{"compound": "Ti2IrRh3Sn2", "space_group": "C222, #21", "method": "DFT (PBEsol)", "bulk elastic modulus [GPa]": 215}
{"compound": "MnPd2PtO6", "space_group": "Cmmm", "system": "+0.75% biaxial strain in the (001) plane", "method": "WC", "magnetic moment [Bohr magnetons per atom]": 0.42}